Pca2_1 ZrO2 (011) slab in vacuum (12 cation layers), c-axis polarization, 38 Å² cell, 3 H2O added to each surface, 1 H⁺ relocated from the positively poled to the negatively poled surface / r²SCAN+rVV10 (remark: not checked against measurements) / mean cation–O bond length for 3-coordinate O on the negatively polarized surface: 2.11 Å / average Bader charge of 3-fold cation-coordinated oxygen at the negatively polarized surface: -1.31 e / ⟨d(M–OH)⟩ for OH bound to 1 cation on the P− face: 2.13 Å / average QTAIM charge of OH with 1 cation neighbor at the surface with negative polarization charge: -0.68 e / mean metal–OH distance for OH bonded to 2 metal atoms at the negative polar face: 2.24 Å / mean net charge from Bader analysis of OH with 2 cation neighbours on the polarisation's negative face: -0.72 e